{"formula": "ThSrAs2", "sg": "R-3m, #166", "xc": "r2SCAN+rVV10", "average volume per atom [Å³ per atom]": 29.3}
{"formula": "KMg4Bi3", "sg": "Cmcm", "xc": "r2SCAN+rVV10", "magnetic moment per atom [μ_B/atom]": 0.00}
{"formula": "Fe2Mn2Se5", "sg": "C2, #5", "xc": "r²SCAN", "formation energy per atom [eV atom⁻¹]": -0.59}
{"formula": "AlPt4Si", "sg": "P31m, #157", "xc": "r²SCAN", "formation energy per atom [eV atom⁻¹]": -0.71}
{"formula": "AlGa2Li3O6", "sg": "C2/m, #12", "xc": "G0W0@r2SCAN", "calculated E_g,dir − E_g (G0W0, no excitonic effects) [eV]": 0.32}
{"formula": "Fe2KOF5", "sg": "P4/mmm, #123", "xc": "r2SCAN+U", "density [g/cm3]": 3.58, "energy relative to competing phases [meV/atom]": 61}
{"formula": "normal spinel V2ZnO4", "xc": "GGA-PBE", "formation energy per atom [eV atom⁻¹]": -2.05}
{"formula": "LaRh", "sg": "Fm-3m", "xc": "r²SCAN", "average volume per atom [Å³ per atom]": 24.7}
{"formula": "Zr2CoNaF11", "sg": "C2/m, #12", "xc": "r2SCAN+U", "calculated E_g [eV]": 3.98}
{"formula": "Fe2BiAcO6", "sg": "Pmc2_1, #26", "xc": "r2SCAN+rVV10", "density [g/cm3]": 8.54, "energy relative to competing phases [meV/atom]": 7, "E_coh [eV atom⁻¹]": 5.52}
{"formula": "Bi3In2Na3", "sg": "Cmcm, #63", "xc": "r2SCAN+rVV10", "formation energy per atom [eV atom⁻¹]": -0.31}
{"formula": "MnTcI6", "sg": "P-62m", "xc": "r2SCAN+U+rVV10", "formation energy per atom [eV atom⁻¹]": -0.41}
{"formula": "Ru2Ba5O9Br2", "sg": "P6_3/mmc, #194", "xc": "r2SCAN+rVV10", "maximum atomic magnetic moment μ_max [Bohr magnetons]": 1.38, "μ_0M [T]": 0.00, "magnetic energy difference ΔE = E_other − E_FM (lowest-energy other order) [meV per magnetic atom]": -56}
{"formula": "LaMnOsO6", "sg": "P312", "xc": "r2SCAN with spin-orbit coupling in second variation", "r2SCAN m_orb at the site with the largest local moment [Bohr magnetons]": -0.014}
{"formula": "ReOsCl6", "sg": "P-31m, #162", "xc": "r²SCAN", "maximum atomic magnetic moment μ_max [Bohr magnetons]": 1.48, "μ_0M [T]": 0.03, "magnitude of the spin polarisation of the Fermi-level density of states [%]": 73}
{"formula": "BaMgSbF", "sg": "P4/nmm", "xc": "r²SCAN", "magnetic moment per atom [μ_B/atom]": 0.00}
{"formula": "Ga4ZnCuS8", "sg": "P1, #1", "xc": "HSE", "Heyd–Scuseria–Ernzerhof (HSE06) energy gap E_g [eV]": 1.15}
{"formula": "Ta5Os3B4", "sg": "Pmmm", "xc": "GGA-PBE", "magnetic moment per atom [μ_B/atom]": 0.00}
{"formula": "ordered Rb0.2K0.8Cl", "sg": "I4/m, #87", "xc": "r2SCAN+rVV10", "formation energy per atom [eV atom⁻¹]": -2.24}
{"formula": "Cu2S", "sg": "P-3m1, #164", "xc": "r2SCAN+rVV10", "density [g/cm3]": 6.15, "energy relative to competing phases [meV/atom]": 96, "E_coh [eV atom⁻¹]": 3.91, "total density of states (TDOS) at E_F [per eV per atom]": 0.00, "measured": "Cu2S (phase not stated): density = 5.8 g/cm³ (298 K), cohesive energy = 3.55 eV per atom (heats of formation)"}
{"formula": "Au2AgI3", "sg": "P-42_1m, #113", "xc": "r2SCAN+rVV10", "bulk modulus B_0 [GPa]": 17}
{"formula": "SbAs", "sg": "R3m, #160", "xc": "r²SCAN", "shear modulus μ [GPa]": 24, "Young's modulus [GPa]": 60}
{"formula": "Re2MoCs2As3", "sg": "Amm2, #38", "xc": "GGA-PBE", "density [g/cm3]": 7.06, "energy relative to competing phases [meV/atom]": -45, "E_coh [eV atom⁻¹]": 4.39, "total density of states (TDOS) at E_F [per eV per atom]": 0.16}
{"formula": "VNa2O3", "sg": "Fddd, #70", "xc": "r2SCAN+U", "remark": "the magnetic order is undecided", "maximum atomic magnetic moment μ_max [Bohr magnetons]": 0.82, "μ_0M [T]": 0.18}